## freestanding (110)-oriented rutile TiO2 (P42/mnm) film 6 cation layers thick, 2×1 supercell, non-passivated, 1 Mg_Ti and 1 V_O in each 38 Å² cell, dopants placed in the outermost cation layer
PBEsol on r²SCAN+rVV10 geometries results
remark: the same calculation in r2SCAN+rVV10 missed its lab check
E_seg relative to the middle of the film (negative means favorable): -0.361 eV per Mg